Tl2HgSiSe4 (I-42m, tetragonal); r2SCAN meta-GGA; lattice constant a: 8.080 Å; lattice constant c: 6.791 Å; density: 7.140 g/cm³; mean distance to the nearest neighbour: 2.612 Å; shortest distance between two atoms: 2.301 Å [measured: a = 8.003, c = 6.688 Å (tetragonal), density 7.39 g/cm³ (tetragonal, X-ray density)]
Pd6Au5In (Immm, orthorhombic), (001)-oriented surface, 18.7 Å film; mBEEF; work function: 5.24 eV